Calculated properties

ZrSnO4 in Cmmm by DFT (r2SCAN) -> high-frequency edge of the phonon DOS 770 cm⁻¹, average phonon frequency 367 cm⁻¹, ΘD from the first moment of the phonon DOS 704 K, largest frequency gap in the phonon band structure 0 cm⁻¹, zero-point energy correction 68.2 meV per atom, isochoric specific heat capacity (298 K) 0.414 J g⁻¹ K⁻¹
Zn2SnSe4 in I-4 by r²SCAN and r²SCAN+rVV10 -> optical permittivity ε_opt 7.25, ionic contribution to the dielectric constant 3.15, n 2.69, double refraction 0.008, R (below Eg) 0.210, electronic dipole polarizability 28.3 Å³ per formula unit
Zn2VO(PO4)2 in I4cm by r²SCAN+U -> per-axis rms displacement of Zn atoms from equilibrium at 0 K 0.045 Å, per-axis rms displacement of V atoms from equilibrium at 0 K 0.043 Å, per-axis rms displacement of P atoms from equilibrium at 0 K 0.042 Å, per-axis rms displacement of O atoms from equilibrium at 0 K 0.065 Å
HfZr3O8 in I-42m by DFT (r2SCAN) -> second-order elastic constant C11 481 GPa, second-order elastic constant C12 133 GPa, second-order elastic constant C13 65.5 GPa, second-order elastic constant C33 302 GPa, second-order elastic constant C44 24.0 GPa, second-order elastic constant C66 71.6 GPa